ZnICl (Cmmm)
functional: r2SCAN+rVV10
hole effective mass along the a axis: 0.69 m_0
c-axis hole effective mass: 4.4 m_0
hole effective mass along the b axis: 14 m_0

SbTeCl (P63mc)
functional: r2SCAN+rVV10
m* of holes parallel to the (001) plane: 1.2 m_0
c-axis hole effective mass: 0.40 m_0